Formula & Space group & System & Theory & Work function [eV] \\
\hline
Ti4SnS8 (01-12) & R-3m, no. 166 & 2 S termination above Ti2Sn & r2SCAN & 4.58 \\